r2SCAN+rVV10 gives C12H26Cl2N2O2 in P-1, no. 2 a pressure coefficient of the band gap dE_g/dP of 149 meV/GPa, a calculated slope of Eg versus the natural logarithm of volume of -2.06 eV, a calculated direct band gap deformation potential ∂Eg,dir/∂ln V of -2.02 eV and a modulus of hydrostatic compression of 13.9 GPa.
DFT (r2SCAN) predicts that MgAu2Zn3 in Immm, no. 71 has a Drude plasma frequency of 6.46 eV, an rms band velocity at the Fermi level of 9.53 ×10⁵ m/s, a figure of merit ρ0λ of 12.1 ×10⁻¹⁶ Ω m², a min. plasma freq. of 5.95 eV, a maximum plasma frequency of 6.81 eV and a resistivity–mean free path product along the best axis of 11.1 ×10⁻¹⁶ Ω m².
r2SCAN shifted to the HSE06 gap predicts that Sr2GeO4 (strontium orthogermanate) in Ama2, no. 40 has a na(589 nm) of 1.77, a refractive index n along [010] at λ = 589 nm of 1.77 and a n (E ∥ c, λ = 589 nm) of 1.80.
DFT (r2SCAN) gives Ag5Sn3 in Cmcm, no. 63 a 400–700 nm absorption cross section per volume of a sphere in water in the small-particle limit of 12 μm²/μm³ and a 700–1350 nm absorption cross section per volume of a sphere in water in the small-particle limit of 2.6 μm²/μm³.
r2SCAN+rVV10 predicts that Cs2IrI2Br4 in I4/mmm has a Drude plasma frequency of 1.22 eV, an rms band velocity at the Fermi level of 1.91 ×10⁵ m/s, a figure of merit ρ0λ of 66.5 ×10⁻¹⁶ Ω m², a min. plasma freq. of 1.15 eV, a maximum plasma frequency of 1.36 eV and a resistivity–mean free path product along the best axis of 53.2 ×10⁻¹⁶ Ω m².
DFT (r2SCAN) gives Sr3ZnAl4 in Pmmn, no. 59 an average interband contribution to Im(ε) in the 800–2500 nm range of 22.
DFT (r2SCAN) gives Ba2P6O17 in P21/c an effective hole mass along the crystallographic c axis of 12 m₀.
r2SCAN+rVV10 gives LiSc3I8 in R-3m, no. 166 an electronic DOS at the Fermi energy of 0.26 per eV per atom.
DFT (r2SCAN) predicts that Ce4US10 in I4/m, no. 87 has an effective mass of electrons of 21.00 m₀.
DFT (r2SCAN) gives CoIrAl2 in P4/mmm, no. 123 a ⟨q_Bader⟩(Co) of -1.22 e, a ⟨q_Bader⟩(Ir) of -3.08 e and a ⟨q_Bader⟩(Al) of 2.15 e.
DFT (r2SCAN) gives ZrCu2Ga3 in Cmmm, no. 65 a nearest-neighbour spacing d(Cu–Cu) of 2.48 Å, a nearest-neighbour bond length d(Cu–Ga) of 2.59 Å and a nearest-neighbour bond length d(Zr–Ga) of 2.77 Å.
DFT (r2SCAN) gives MgCu4Al in F-43m a Vzz at the Mg nucleus of 0.00 ×10²¹ V/m², a Vzz at the Cu nucleus of -6.49 ×10²¹ V/m², an EFG asymmetry parameter η at the Cu site of 0.00, a Cu quadrupolar coupling constant CQ (absolute value) of 34.5 MHz, a highest nuclear quadrupole resonance frequency of copper of 17.3 MHz and a Vzz at the Al nucleus of 0.00 ×10²¹ V/m².
r2SCAN+rVV10 predicts that C34H22F4 in P-1, no. 2 has a C 2p orbital occupancy per atom of 2.7, a normalized first moment of the occupied C 2p projected density of states about the VBM of -5.25 eV, a H 1s orbital occupancy per atom of 0.7, a normalized first moment of the occupied H 1s projected density of states about the VBM of -6.29 eV, a F 2p orbital occupancy per atom of 5.2 and a normalized first moment of the occupied F 2p projected density of states about the VBM of -6.83 eV.
r2SCAN+rVV10 gives Na3LuBr6 in P-31c, no. 163 a hole effective mass mh* in the (001) plane of 6.5 m₀ and an effective hole mass along the crystallographic c axis of 2.8 m₀.
r2SCAN shifted to the HSE06 gap gives K3Mo2O7Br in P63/mmc, no. 194 a n(E ⊥ c) at 589 nm of 1.91 and a n (E ∥ c, λ = 589 nm) of 1.82.
r2SCAN+U gives K3Cu2NiF9 in C2, no. 5 a magnetic moment per atom of 0.0 μ_B/atom.